DFT results

According to r2SCAN+rVV10, WOCl4 on the hydroxylated (-111) facet of monoclinic-phase ZrO2 bearing 4.5 bridging OH nm⁻² (molecular adsorption, coverage 0.75 nm⁻²) (remark: a bond of the surface opens) has a shortest Cl(adsorbate)-Zr(surface) bond length of 2.66 Å, a shortest W(adsorbate)-O(surface) bond length of 2.05 Å, a shortest H···O hydrogen-bond distance (surface O-H donor) of 1.82 Å, a largest change in W–Cl bond distance upon adsorption of 0.297 Å and a largest change in W–O bond distance upon adsorption of 0.029 Å.